Calculated properties

According to r²SCAN, Mn substituting for Si at the (112)[1-10] symmetric tilt grain boundary in C11b MoSi2 (most stable site, one solute atom per 0.82 nm²) has a nearest Si neighbour distance from the Mn solute of 2.40 Å, a nearest Mo neighbour distance from the Mn solute of 2.58 Å, a Bader partial charge of the Mn impurity atom of 0.57 e, a Hirshfeld magnetic moment of the Mn solute of 3.50 μB and a V_Vor(Mn solute) of 15.6 Å3.